First-principles data

m-hafnium oxide, (Li_i–Lu_Hf) defect complex, global-minimum configuration found for each charge state | DD-r2SCAN (remark: not checked against measurements) | V_rel (q = 0) 7.3 Å^3 | rate of change of formation energy with (001) in-plane biaxial tensile strain at charge 0 -137 meV/% | strain derivative of the defect formation energy under uniaxial tension along [100], charge state 0 -70 meV/%
wurtzite gallium nitride (space group P63mc), (P_N–Mg_Ga) defect complex, global-minimum configuration found for each charge state | HSE06 (remark: not checked against measurements) | V_rel (q = 0) 16.3 Å^3 | rate of change of formation energy with (001) in-plane biaxial tensile strain at charge 0 -424 meV/% | strain derivative of the defect formation energy under uniaxial tension along [100], charge state 0 -144 meV/%
3C-SiC (space group F-43m), Al on Si's site next to N on C's site, in its lowest form at each charge | r2SCAN (remark: not checked against measurements) | V_rel (q = 0) 0.5 Å^3 | rate of change of formation energy with (001) in-plane biaxial tensile strain at charge 0 -9 meV/% | strain sensitivity of the defect formation energy under [110] uniaxial tensile stress, signed minimum over orientations (q = 0) -6 meV/% | dE_f/dε for uniaxial stress ∥ [110] (ε > 0 in tension, q = 0, max. over orientations) -4 meV/%